{"compound": "Ba2Bi2O5", "space_group": "Pnma", "method": "HSE06", "calculated band-gap energy [eV]": 3.2}
{"compound": "orthorhombic K2MgTe2 (potassium magnesium telluride)", "space_group": "Ibam", "method": "HSE06", "calculated band-gap energy [eV]": 3.2}
{"compound": "cubic Ni21In2P6 (nickel indium phosphide)", "space_group": "Fm-3m", "method": "r2SCAN", "calculated band-gap energy [eV]": 0.0}
{"compound": "monoclinic Zn16ReP7N24", "space_group": "Pm", "system": "start: r²SCAN", "method": "GW (G0W0 from r2SCAN)", "calculated band-gap energy [eV]": 1.9}
{"compound": "monoclinic NaCa3CoO6 (sodium calcium cobalt oxide)", "space_group": "C2", "method": "HSE06", "calculated band-gap energy [eV]": 1.7}
{"compound": "BiZnO3", "space_group": "R3", "method": "DD-r2SCANH with spin-orbit coupling", "calculated band-gap energy [eV]": 1.7}
{"compound": "orthorhombic caesium lead bromide", "method": "DD-RSH-CAM with spin-orbit coupling", "calculated band-gap energy [eV]": 2.3}
{"compound": "triclinic Ga2Al4CrV4SiO24", "space_group": "P1", "method": "HSE06", "calculated band-gap energy [eV]": 3.1}
{"compound": "SrSn2Bi", "space_group": "Cmcm", "method": "r2SCAN+rVV10", "calculated band-gap energy [eV]": 0.0}
{"compound": "orthorhombic Ba2MgO3 (barium magnesium oxide)", "space_group": "Immm", "method": "HSE06", "calculated band-gap energy [eV]": 2.8}
{"compound": "monoclinic LuYAl2O6 (lutetium yttrium aluminum oxide)", "space_group": "P21/m", "method": "HSE06", "calculated band-gap energy [eV]": 7.7}
{"compound": "triclinic SnV4O12 (tin vanadium oxide)", "space_group": "P-1", "method": "HSE06", "calculated band-gap energy [eV]": 3.6}